beta-tin nitride(0001) slab, 5.2 Å thick layer
functional: PET-OMAD-S+D3(BJ) (machine-learned potential)
γ_surf: 1.96 J/m2

rock-salt magnesium sulfide(001) slab (space group Fm-3m), 13.1 Å thick layer
functional: MACE-MPA-0+D3(BJ) (machine-learned potential)
γ_surf: 0.72 J/m2

ZnPb(110) slab (space group Pm-3m), 7.8 Å thick layer
functional: WC
γ_surf: 0.56 J/m2

TiB (space group Pnma), (001) surface, 9.1 Å film
functional: PBE
γ_surf: 3.08 J/m2

α-alumina(0001) slab (space group R-3c), 6.5 Å thick layer
functional: SevenNet-l3i5 (machine-learned potential)
γ_surf: 1.45 J/m2
experiment: Al2O3 (R-3c): mean surface energy = 1 J/m² (from equilibrium with liquid nickel, sessile drop)

delafossite silver aluminate(11-20) slab (space group R-3m), 5.8 Å thick layer
functional: PBE
γ_surf: 1.03 J/m2

θ-Al2Cu(101) slab (space group I4/mcm), 3.7 Å thick layer
functional: PBE
remark: doubtful: it includes the strain energy of another functional's geometry
γ_surf: 1.14 J/m2

IrCo2Ni(110) slab (space group Pmmm), 4.2 Å thick layer
functional: CHGNet 0.3.0 (machine-learned potential)
remark: not the ground state
γ_surf: 1.56 J/m2

Ti3CN2(10-10) slab (space group P-3m1), 5.2 Å thick layer
functional: PET-OMat-S (machine-learned potential)
γ_surf: 3.00 J/m2

ordered Ga0.5Al0.5Sb(010) slab (space group Cm), 5.5 Å thick layer
functional: PET-MAD-S 1.6 (machine-learned potential)
γ_surf: 0.26 J/m2

ordered Sn0.5Ge0.5S(010) slab (space group Cm), 3.9 Å thick layer
functional: PET-OMat-S (machine-learned potential)
γ_surf: 0.10 J/m2

PtNiSi2 (space group Pmn21), (100) surface, 3.5 Å film
functional: PET-OMat-S (machine-learned potential)
γ_surf: 1.44 J/m2

CuPt-ordered GaP0.5As0.5(11-20) slab, 8.0 Å thick layer
functional: MACE-MPA-0 (machine-learned potential)
γ_surf: 0.62 J/m2

beta-SbO2 (space group C2/c), (001) surface, 9.1 Å film
functional: PBE+D3(BJ)
remark: doubtful: it includes the strain energy of another functional's geometry
γ_surf: 1.64 J/m2

CrSi2 (chromium disilicide) (space group P6_422), (0001)-oriented surface, 10.5 Å thick layer
functional: LDA
remark: doubtful: it includes the strain energy of another functional's geometry
γ_surf: 2.23 J/m2

ordered NiP0.5As0.5(11-20) slab (space group P-6m2), 5.2 Å thick layer
functional: PET-OMat-S (machine-learned potential)
γ_surf: 1.04 J/m2